AM05 run on SrMg6Al2 intermetallic in P4/mmm, No. 123, neutral vacant Mg site (site 2 of 3), relative to the pure elements, supercell of 72 atoms (remark: doubtful: it includes the strain energy of another functional's geometry) finished: defect formation energy = 1.12 eV
r2SCAN meta-GGA run on Sr3NiAg intermetallic in P-1, No. 2, neutral vacant Ni site, relative to the pure elements, supercell of 30 atoms finished: defect formation energy = 0.45 eV
mBEEF run on indium gallium aluminum phosphide In2GaAlP4 in Pc, No. 7, neutral antisite In on the P sublattice (next to 1 Al, 2 Ga and 1 In), relative to the pure elements, supercell of 32 atoms (remark: doubtful: it includes the strain energy of another functional's geometry) finished: defect formation energy = 2.84 eV
vdW-DF2 run on Sn4As3S in Cmmm, No. 65, neutral antisite S on the Sn sublattice (next to 5 As and 1 S), relative to the pure elements, supercell of 32 atoms (remark: doubtful: it includes the strain energy of another functional's geometry) finished: defect formation energy = 0.10 eV
MACE-MPA-0+D3(BJ) (machine-learned potential) run on copper tin gallium oxide CuSn2GaO4 in C2/m, No. 12, neutral vacant Cu site, relative to the pure elements, supercell of 32 atoms finished: defect formation energy = 0.26 eV
DFT (PBEsol) run on GeSi7 in Pmma, neutral Si vacancy (site 5 of 5), 32-atom cell, Si-rich finished: defect formation energy = 3.24 eV
r2SCAN+rVV10 run on RuRh3Co2Al6 intermetallic in P4/mmm, No. 123, neutral vacant Co site, relative to the pure elements, supercell of 48 atoms (remark: doubtful: it includes the strain energy of another functional's geometry) finished: defect formation energy = 1.50 eV
r2SCAN meta-GGA run on Zr3Ti3GaSb2 in P-62m, neutral Ti-on-Sb antisite, 27-atom cell, from the pure elements finished: defect formation energy = 3.92 eV
r2SCAN+SOC run on La8PtPd5 intermetallic in I-4, No. 82, neutral vacant La site (next to 3 Pd), relative to the pure elements, supercell of 28 atoms (remark: doubtful: it includes the strain energy of another functional's geometry) finished: defect formation energy = 1.84 eV
HSE06 hybrid DFT run on vanadium tantalum niobium carbide VTaNbC3 in P3m1, No. 156, neutral vacant Ta site (site 2 of 2), relative to the pure elements, supercell of 48 atoms (remark: doubtful: it includes the strain energy of another functional's geometry) finished: defect formation energy = 4.39 eV
AM05 run on sodium yttrium scandium selenide Na2YScSe4 in P2/m, No. 10, neutral vacant Y site, relative to the pure elements, supercell of 32 atoms (remark: doubtful: it includes the strain energy of another functional's geometry) finished: defect formation energy = 8.07 eV
r2SCAN meta-GGA run on Pt2Au2Cu3 intermetallic in P-1, No. 2, neutral antisite Pt on the Au sublattice, relative to the pure elements, supercell of 28 atoms finished: defect formation energy = -0.19 eV